Computed values

With PET-OMAD-S (machine-learned potential), we obtain for cubic Sb2Pb2O7 (uniaxial [110] strain of -2%) an E_strain of 3.136 meV/atom and a longitudinal stress in uniaxial tension (+) or compression (−) of -3.611 GPa.
With MEAM (force field), we obtain for Ni3Fe2Mn in P2/m, No. 10 a V/N of 11.6 Å3/atom.
With SevenNet-l3i5 (machine-learned potential), we obtain for TiTeO4 in Cmmm a B0 of 159 GPa.
Calculations on silica (SiO2) in Fd-3m, No. 227 (uniaxial [111] strain of -1.2%) with GGA-PBEsol yield a lowest ω_opt(Γ) (< 0 if imaginary) of -104.5 cm^-1.
Calculations on a 2D sheet of ordered MoS1.5Se0.5 (under an in-plane biaxial strain of +2%) with GFN1-xTB (tight binding) yield a calculated band-gap energy of 0.95 eV.
With GGA-PBE, we obtain for SnSiO4 in I41md a ΔHf of -2.00 eV/atom.
Calculations on Ba2FeNbO6 in P4/mmm with r2SCAN meta-GGA (remark: not the ground state) yield a cell parameter a of 4.033 Å, a c of 8.268 Å, a density of 6.412 g/cc, an average distance from each atom to its closest neighbor of 2.150 Å, a shortest Nb–neighbor distance in the first coordination shell of 1.959 Å and a longest center-to-vertex distance in the Nb coordination polyhedron of 2.017 Å.
Calculations on Pt3Ir3Ti2B2 in P4mm, No. 99 (at 12 GPa) with GGA-PBE yield a density of electronic states g(E) within roughly 0.2 eV on either side of the Fermi level of 0.505 states/eV per atom.